MnZrN2 in P3m1, trigonal by r2SCAN → ρ 5.79 g/cm3, energy relative to competing phases 9 meV/atom, cohesive energy 5.91 eV per atom